1. barium thiosilicate (P2₁/m): GGA-PBEsol compression modulus 33 GPa
2. In₃Al₃As₂Sb₄ (P3m1): GGA-PBEsol compression modulus 51 GPa
3. Ba2IrZnN (P4/mmm): MACE-MPA-0 (machine-learned potential) compression modulus 41 GPa
4. BaSrAgGe (R3m): PET-MAD-S 1.6 (machine-learned potential) compression modulus 17 GPa
5. Mg₃Ag₂In (P4/mmm): SG4 compression modulus 61 GPa
6. BeMgZn2S4 (P-42m): PET-OMat-S+D3(BJ) (machine-learned potential) compression modulus 76 GPa
7. Sc₂NbGaC (P4/mmm): HSE compression modulus 137 GPa
8. Pt₂CuZn (Cmmm): GGA-PBEsol compression modulus 215 GPa